Simulation summary

crystal, theory, remark, periphery-diffusion hopping rate per path along the foot of the step at 25 °C [s⁻¹], periphery-diffusion hopping rate per path along the foot of the step at 100 °C [s⁻¹], periphery-diffusion hopping rate per path along the foot of the step at 250 °C [s⁻¹], periphery-diffusion hopping rate per path along the foot of the step at 400 °C [s⁻¹]
a single Ni adatom at a close-packed step of Nb(110), transition-state theory on PBEsol, the same calculation in r2SCAN+rVV10 missed its lab check on barriers, 97000, 3.1e+06, 1.6e+08, 1.4e+09
"Au/V(110), single adatom at a close-packed step", transition-state theory on r²SCAN+rVV10 with PBEsol's prefactor, this method missed its lab check on barriers, 1.7e+07, 1.6e+08, 2.2e+09, 9.3e+09